Computed values

Formula & Symmetry & Case & Theory & Remark & Result \\
\hline
gaseous InMe3(CO) & - & name: carbonyltrimethylindium & binary-encounter-Bethe (BEB) theory on Hartree-Fock orbitals with an ωB97M-V threshold & not checked against measurements & total electron-impact ionization cross section at 10 eV 0.389 Å²; total electron-impact ionization cross section at 12 eV 1.11 Å²; total electron-impact ionization cross section at 15 eV 2.42 Å²; total electron-impact ionization cross section at 20 eV 5.81 Å²; total electron-impact ionization cross section at 30 eV 10.7 Å²; total electron-impact ionization cross section at 50 eV 15.1 Å² \\
TaN(001)–amorphous HfO$_2$–TaN(001) junction with O added at an areal density of 4.8 nm⁻² & - & O atom (bonded to 4 Hf at 2.06 to 2.56 Å; 3.8 Å into the amorphous HfO2 from the electrode's outer plane) in a stack & LAK ΔSCF on r²SCAN geometries & atoms' shifts narrowly missed their lab check; one small model of the interface; the stack has a lower, rebuilt form; the oxide's binding energies are probably too high & E$_B$(O 1s) relative to E$_F$, calibrated to one measured peak 531.41 eV \\
regular near-interfacial C-C bond in SiO$_2$-on-4H-SiC model 4 (polar basal planes) & - & 1.1 Å into the 4H-SiC from interface 1, the Si face, (0001), of 4H-SiC against SiO2, total charge +1, reaction: among the atoms of C-H-C, a step that breaks C-H and forms C-C and O-H & HISS & one path at one site in one model; the products have a lower arrangement; not checked against measurements & energy difference between final and initial states, E$_f$ − E$_i$ 0.08 eV \\
selenium–silver neutral-atom pair in isolation & - & lowest electronic state found, spin-unrestricted & scalar-relativistic r²SCAN & - & total spin squared ⟨S²⟩ at an interatomic distance of 0.7 Å 0.75; total spin squared ⟨S²⟩ at an interatomic distance of 0.8 Å 0.75; total spin squared ⟨S²⟩ at an interatomic distance of 0.9 Å 0.75; total spin squared ⟨S²⟩ at an interatomic distance of 1 Å 0.76; total spin squared ⟨S²⟩ at an interatomic distance of 1.1 Å 0.76; total spin squared ⟨S²⟩ at an interatomic distance of 1.2 Å 0.75 \\
zinc-blende Si$_{0.5}$Ge$_{0.5}$ & - & vacancy–Ga complex (Vac$_{Si}$–Ga$_{Si}$), an ordered alloy, net spin 0 μB at charge -1 and 1 μB at charge -2 & r2SCAN meta-GGA & the same atoms are lower as another defect; the spin is unsure; the pair isn't bound at some charges; such values missed their lab check & Franck–Condon energy E$_{FC}$ in final charge state -1, from the ground-state geometry of initial charge state -2 0.06 eV; Huang–Rhys factor in charge state -1, starting from the geometry of charge state -2 4.4; energy of the effective phonon mode at charge -1, 1D configuration coordinate for the -1/-2 transition 13 meV; Franck–Condon energy E$_{FC}$ in final charge state -2, from the ground-state geometry of initial charge state -1 0.07 eV; Huang–Rhys factor in charge state -2, starting from the geometry of charge state -1 5.2; energy of the effective phonon mode at charge -2, 1D configuration coordinate for the -1/-2 transition 14 meV \\
amorphous oxide with a metal composition of In:Ga:Zn = 2:2:1 & - & Ga atom (neighbours O at 1.83, 1.86, 1.86 and 1.86 Å; nearest metal Zn at 2.87 Å; 2.44 Å from the defect) at interstitial H (charge +1; as a hydroxyl; nearest metals Ga at 2.4 Å, In at 2.5 Å, Zn at 2.8 Å, Ga at 2.9 Å and In at 3.4 Å) & LAK on r²SCAN geometries & such values missed their lab check; a learned potential made the glass & ⁷¹Ga NMR quadrupolar coupling parameter C_Q -12.7 MHz; η (EFG) 0.26 \\
(1 0 1)-oriented Rh$_2$Si surface & Pnma, orthorhombic & outer planes as cut: Si/Rh/Rh/Rh at depths of 0.0/0.2/0.5/0.7 Å, number 2 by rising energy of 2 such terminations, which differ deeper down, axes: 5.5 × 3.9 × 7.4 Å & rev-vdW-DF2 & not checked against measurements & surface energy σ 2.39 J/m2 \\
L21 Ag$_2$InY & - & r2SCAN structure & LAK & - & product of bulk resistivity and electron mean free path, ρ₀λ, for constant mean free path 18.1 ×10⁻¹⁶ Ω m² \\
adsorbed SiH$_3$N(CH$_3$)$_2$ on Si-terminated tetragonal WSi$_2$(112) & - & - & detailed balance with unit sticking on optB88-vdW//rev-vdW-DF2 & the same calculation in rev-vdW-DF2 missed its lab check on binding energies & log10 of the thermal desorption rate constant k$_{des}$ in s⁻¹ at 200 °C 4.8; log10 of the thermal desorption rate constant k$_{des}$ in s⁻¹ at 300 °C 7.0; log10 of the thermal desorption rate constant k$_{des}$ in s⁻¹ at 400 °C 8.6 \\
gas-phase dissociation GeCl3(NEtMe) → GeCl2(NEtMe) + Cl & - & - & B2GP-PLYP-D3(BJ)//ωB97X-D3(BJ) & not checked against measurements & BDE at 0 K 3.76 eV \\
chlorine–argon neutral-atom pair in isolation & - & lowest electronic state found & scalar-relativistic r²SCAN & - & HOMO level at 0.45 Å separation -1.06 eV; HOMO level at 0.5 Å separation -1.38 eV; HOMO level at 0.6 Å separation -2.50 eV; HOMO level at 0.7 Å separation -3.30 eV; HOMO level at 0.8 Å separation -4.03 eV; HOMO level at 0.9 Å separation -2.07 eV \\
the reaction Mo((CH3)3CN)* → Mo* + (CH3)3CN* on Mo(110) & - & - & RPBE//rev-vdW-DF2 & a bond is so stretched that an adsorbate may be little more than its pieces; a ligand is bound by another atom than usual; the saddle has no imaginary mode on a rigid slab; the barrier may be far too high, as the path may not begin at the reactant's lowest pose & activation energy from the adsorbed reactant 0.61 eV \\
clean (010) face of orthorhombic NiSi (Pnma, shortest axis b) & - & Br atom (bonded to Si, and to Ni of the surface) of intact adsorbed SiBr4, coverage 0.89 per nm² & PBEsol ΔSCF on r²SCAN+rVV10 geometries & not checked against measurements; the thin slab distorts; the surface is metastable, as it has a lower form; at best metastable, as a reacted form is lower & Br 3d5/2 XPS chemical shift referenced to Br bonded to Si in the free SiBr$_4$ molecule after addition of the adsorbate-free surface's work function -1.38 eV \\
ordered Hf$_{0.5}$Zr$_{0.5}$O$_2$ & Pc, monoclinic & substitutional Sb on the Hf site, polar orthorhombic phase, Hf and Zr in alternate (001) planes, charge -1 & r2SCAN meta-GGA & - & O Bader charge averaged over 3 atoms located 2.1 Å from the center of the defect -1.33 e; Bader atomic charge at a single O site (distance to defect centre: 2.3 Å) -1.32 e; Bader atomic charge at a single O site (distance to defect centre: 2.4 Å) -1.32 e; O Bader charge averaged over 2 atoms located 2.6 Å from the center of the defect -1.31 e; Bader atomic charge at a single O site (distance to defect centre: 3.2 Å) -1.33 e; Bader atomic charge at a single Zr site (distance to defect centre: 3.4 Å) 2.66 e \\
amorphous In-Zn oxide (In:Zn = 1:5) & - & Zn atom (with a share of the trapped electrons; neighbours O at 1.92, 1.94 and 1.98 Å; nearest metal Zn at 2.69 Å; 2.18 Å from the defect) at an O vacancy (charge 0; the missing O was bonded to 3 In and 2 Zn; nearest metals In at 1.5 Å, Zn at 2.2 Å, Zn at 2.3 Å, In at 2.6 Å and In at 2.6 Å) & r2SCAN meta-GGA & not checked against measurements; a learned potential made the glass; with the core hole its sign may differ & Zn 1s binding energy shift without final-state effects, relative to the Zn average in the defect-free film 0.41 eV; Zn 1s binding energy shift in the initial-state approximation, relative to the same atom without the defect 0.61 eV \\
amorphous Al2O3 with 7.2 OH per nm² & - & reacted HCHO (turned into CH3O2 (with OH from the slab, on Al)), coverage 0.90 per nm² & r²SCAN on r²SCAN+rVV10 geometries & one small patch, and a learned potential made the glass; the surface is metastable, as it has a lower form; other products may be lower & ΔVL on adsorption with respect to the adsorbate-free substrate -0.21 eV \\